1. clean (111) surface of copper, surface Cu atom (bonded to 9 Cu, and to Si of the adsorbate; level with the adsorbate-free surface's top heavy atom; Cu-Cu 2.49 to 2.59 Å, Cu-adsorbate Si 2.36 Å; one of 2 alike) beside reacted Si2H6 (split into 2 × SiH3 (on Cu)), adsorbate coverage of 1.14 per nm²: r2SCAN on r2SCAN+rVV10 geometries (remark: other products may be lower) ground-state QTAIM charge of Cu -0.10 e, Bader charge of Cu with the core hole (hole charge included) 0.42 e